{"compound": "YNi4In", "space_group": "F-43m, no. 216", "method": "r²SCAN", "magnetic moment [μB per atom]": 0.0}
{"compound": "Na2CdSiS4", "space_group": "Pmn21", "method": "HSE06", "formation energy [eV per atom]": -1.0}